Computed values

Calculations on Ni2PrSi2 (I4/mmm) (element: Ni) with r²SCAN, harmonic yield a one-dimensional root-mean-square displacement of nickel at 298 K from r2SCAN of 0.084 angstrom.